Computed values

r2SCAN gives monoclinic sodium rhenium nitride Na₄ReN₃ in #9 an energy above hull (E_hull) of 0.0 meV per atom, a cohesive energy per atom of 3.70 eV atom⁻¹, a calculated density of 4.07 g/cm3 and a ΔHf (incl. SOC) of -0.419 eV atom⁻¹.